{"compound": "MoS2TaTe2", "space_group": "Cm", "system": "ultrathin sheet, 1 ML", "method": "PBE+D3(BJ)", "remark": "doubtful", "workfunction [eV]": 4.75}
{"compound": "In2PAs", "space_group": "R3m", "system": "(11-20) surface, 6.3 Å film", "method": "DFT-PBEsol", "specific surface energy [J m⁻²]": 0.64}
{"compound": "trigonal elemental selenium", "system": "V_Se (q = 0) center, 27 atoms per supercell, pure elements as reference", "method": "PET-OMat-S+D3(BJ) (machine-learned potential)", "E_form [eV]": 1.18}
{"compound": "Al2GaP3", "space_group": "Imm2", "method": "GFN1-xTB (tight binding)", "average volume per atom [Å³ per atom]": 21.7}
{"compound": "HfS2SnTe2", "system": "ultrathin sheet", "method": "DFT-PBE", "remark": "doubtful", "workfunction [eV]": 5.58}
{"compound": "MoSe4Ti", "space_group": "P-6m2", "system": "As_Se center (next to 3 Mo), dopant: As, 6.25%", "method": "PBE+D3(BJ)", "density of electronic states g(E) within roughly 0.4 eV on either side of the Fermi level [states/eV per atom]": 0.453}
{"compound": "Al3As2Ga2P3 (010) surface", "space_group": "Cm", "system": "slab thickness = 7.8 Å", "method": "DFT-PBEsol", "mean nearest-neighbor separation [Å]": 2.356, "separation of the film's two opposite outermost atomic planes [Å]": 6.535, "shortest interatomic distance [Å]": 2.324}
{"compound": "CGe2O2", "space_group": "I-4m2", "method": "PBE+D3(BJ)", "E_f [eV per atom]": -0.70}
{"compound": "CHf2N2Zr", "space_group": "P3m1", "system": "N_i (q = 0) center, 24-atom simulation cell", "method": "DFT-PBE", "density of electronic states g(E) within roughly 0.4 eV on either side of the Fermi level [states/eV per atom]": 0.223}
{"compound": "Al7Ni", "space_group": "C2/m", "method": "DFT-PBE", "density of electronic states g(E) within roughly 0.4 eV on either side of the Fermi level [states/eV per atom]": 0.367}
{"compound": "MnP-type zirconium monotelluride (010) surface", "system": "slab thickness = 5.7 Å", "method": "DFT-PBE", "mean nearest-neighbor separation [Å]": 2.833, "separation of the film's two opposite outermost atomic planes [Å]": 4.464, "shortest interatomic distance [Å]": 2.798}
{"compound": "ScBiSb2Te6", "system": "neutral Te vacancy (site 2 of 6) in a sheet, 20-atom cell", "method": "DFT-PBEsol", "remark": "doubtful", "E_vac − E_CBM [eV]": 4.54}
{"compound": "Mg2CdZn2O5", "space_group": "Cm", "system": "neutral Zn vacancy (site 1 of 2), 30-atom cell", "method": "r2SCAN+D4", "theoretical largest Eg near the Fermi energy [eV]": 1.703, "theoretical energy of the lowest unoccupied state relative to the highest occupied state [eV]": 0.030}
{"compound": "FeOCl-type hafnium chloronitride", "system": "ultrathin sheet, 2-layer slab", "method": "DFT-PBE", "IP [eV]": 6.16}
{"compound": "caesium magnesium fluoride", "space_group": "Pm-3m", "system": "In_Mg center, dopant: In, 12.5%", "method": "DFT-PBE", "net μ_spin per cell [μ_B]": 0.999, "largest on-site spin moment [μ_B]": 0.479}
{"compound": "Hf3N8Nb4Zr", "space_group": "P-6m2", "method": "PET-MAD-S 1.6 (machine-learned potential)", "VRH shear modulus G [GPa]": 179.7, "isotropic Young's modulus in the Voigt–Reuss–Hill (VRH) scheme [GPa]": 430.6, "single-crystal elastic constant C11 [GPa]": 485.6, "single-crystal elastic constant C12 [GPa]": 140.2, "single-crystal elastic constant C13 [GPa]": 83.79, "single-crystal elastic constant C33 [GPa]": 553.1}